DFT results

Ti3TaNb, (110) film, about 10 Å thick (on the ordered crystal's own axes), with Sc for the outermost Nb; r2SCAN; density of states within about 0.2 eV of the Fermi level 1.475 states/eV per atom
Pt5PdTe12 [C2/m], neutral Pt vacancy (site 2 of 3), 36-atom cell, from the pure elements; PET-MAD-S 1.6 (machine-learned potential) (remark: doubtful: it includes the strain energy of another functional's geometry); defect formation energy 2.47 eV
Sn₂Ca₂AsP [P4mm, No. 99]; PET-OMAD-S (machine-learned potential); shear modulus (Hill average) 19.71 GPa; Young's modulus (Hill average) 51.76 GPa; elastic constant C11 78.32 GPa; elastic constant C12 48.46 GPa; elastic constant C13 15.62 GPa; elastic constant C33 99.35 GPa
WTa₂ZrC₄, (112̄0)-oriented film, approximately 8 Å thick, with V on the outermost Ta sites; PBEsol; work function 4.04 eV
SnInBr₃ [R3̄, No. 148], (101̄0) surface plane, film thickness 8.9 Å; PET-OMAD-S (machine-learned potential); surface energy 0.11 J/m2
Zn₄AuZr [P6/mmm, No. 191], neutral Zn monovacancy, 36-atom host supercell, chemical potentials taken from the elemental phases; PBEsol; defect formation energy 0.53 eV
Sb₂Se₂Te [R3̄m, No. 166], Lu at the Sb position, 1-in-14 replacement; optB86b-vdW (remark: doubtful: it includes the strain energy of another functional's geometry); substitution energy -3.33 eV
Zn₂CuTa, (110)-oriented film, approximately 8 Å thick, with Ni on the outermost Cu sites; r2SCAN; work function 4.38 eV
BaAuAgGe2 [I-4m2]; r2SCAN; density of states within about 0.4 eV of the Fermi level 0.352 states/eV per atom
chalcopyrite zinc germanium arsenide, Pb at the Ge position, 1-in-10 replacement; LDA (remark: doubtful: it includes the strain energy of another functional's geometry); substitution energy 0.69 eV
VZnInF₆ [P312, No. 149], (112̄0) surface plane, film thickness 8.0 Å; r2SCAN; calculated band gap 1.02 eV
vanadium diselenide (VSe₂), I at the Se position in a sheet, 12.5% I-doped; HISS; calculated gap between filled and empty levels 1.213 eV; net spin moment of the cell 5 μB; largest spin moment on one atom 1.793 μB